Computed values

fluorinated ZnO(10-10) in the wurtzite structure, 11.9×10¹⁴ F/cm², ligand transfer F* + Al(CH3)3 → CH3* + AlF(CH3)2, which hands CH3 to a top Zn atom (originally bonded to 4 F and 1 O), 1.34 nm² cell / r2SCAN+rVV10 (remark: the saddle may be that of another motion; the surface is metastable, as it has a lower form) / Bader charge of the reacting Zn atom at the transition state: 1.18 e / Bader charge of the reacting F atom at the transition state: -0.87 e / Bader charge of the reacting Al atom at the transition state: 2.43 e / Bader charge of the reacting C atom at the transition state: -0.57 e